{"formula": "Pt3Au/Ir(111) system at a strain of +2% and a temperature of 120 °C", "xc": "RPBE adsorption energies and vibrations in a desorption rate by detailed balance", "desorption temp. [K]": 317}